First-principles data

SCAN predicts that MgPd₅AlGa [I4mm] (remark: doubtful: it includes the strain energy of another functional's geometry) has a formation energy of -0.76 eV/atom.
PBEsol+D3(BJ) predicts that AgCuIn₂S₄ [I-42m] has a formation energy of -0.58 eV/atom.
r²SCAN predicts that Ag₅Si [Amm2] has a formation energy of 0.15 eV/atom.
vdW-DF-cx predicts that Ti₃PtS₈ [P-3m1] (remark: doubtful: it includes the strain energy of another functional's geometry) has a formation energy of -1.39 eV/atom.
PBEsol+D3(BJ) predicts that NaH₃NBr [P2₁] (remark: doubtful: it includes the strain energy of another functional's geometry) has a formation energy of -0.86 eV/atom.
PBEsol predicts that ordered CuS₀.₈Te₀.₂ [I-4] has a formation energy of -0.18 eV/atom.
WC predicts that CaMnF6 [P312] has a formation energy of -2.93 eV/atom.
HSE06 gives Cu₂MgI₄ [Cmmm] a formation energy of -0.66 eV/atom.
PBEsol predicts that Hg₂CdSTe₂ [I-4m2] has a formation energy of -0.20 eV/atom.
WC gives CoWAs₂ [P6₃/mmc] (remark: doubtful: it includes the strain energy of another functional's geometry) a formation energy of -0.13 eV/atom.
RPA@r2SCAN predicts that ordered Hf₀.₅Ti₀.₅TaSi₂ [Pmmm] has a formation energy of -0.30 eV/atom.
SCAN+rVV10 predicts that Ir₄ZnGa₃ [P4/mmm] (remark: doubtful: it includes the strain energy of another functional's geometry) has a formation energy of -0.40 eV/atom.
rVV10 predicts that CH₇N₇O₄ [Pc] has a formation energy of -0.19 eV/atom.
PBEsol+D3(BJ) gives MgSnSb2 [I-42d] (remark: doubtful: it includes the strain energy of another functional's geometry) a formation energy of -0.03 eV/atom.
r²SCAN gives PbHg₂S₂Se [Cmc2₁] a formation energy of -0.28 eV/atom.
PBEsol gives Hg₅SnSTeSe₄ [Cm] a formation energy of -0.19 eV/atom.
HSE06 gives TiMo₅Ge₂ [P-4m2] (remark: doubtful: it includes the strain energy of another functional's geometry) a formation energy of -0.31 eV/atom.
PET-OMAD-S (machine-learned potential) predicts that YAgGa [C2/m] has a formation energy of -0.54 eV/atom.
RPA@r2SCAN predicts that LiAgCrO₄ [I-4] has a formation energy of -1.51 eV/atom.
r²SCAN gives ordered InP₀.₂Sb₀.₈ [Cmmm] a formation energy of 0.12 eV/atom.
r2SCAN-L gives Ag₂SiSe₃ [P2₁/c] (remark: doubtful: it includes the strain energy of another functional's geometry) a formation energy of -0.30 eV/atom.
r²SCAN predicts that ZrW₂CrC₄ [R3m] has a formation energy of -0.14 eV/atom.
HSE06 gives Ba₂Lu₂O₅ [P4/mmm] a formation energy of -3.14 eV/atom.
SevenNet-l3i5 (machine-learned potential) gives Au₂AgZn [P4/mmm] a formation energy of -0.17 eV/atom.